When HgPbTe2 (mercury lead telluride) in P-4m2, tetragonal is calculated with r2SCAN+rVV10, the mean atomic volume is 40.9 A^3/atom. We ran DFT (PBEsol) on YAgS2 (yttrium silver sulfide) in C2/m, monoclinic and found that its mean atomic volume is 22.2 A^3/atom.